First-principles data

crystal  symmetry  case  functional  remark  ω_max(Γ) [cm^-1]
monoclinic Ni₄InSb  C2/m  cell parameters taken from Ni₄AgSb  r²SCAN  without LO-TO splitting  274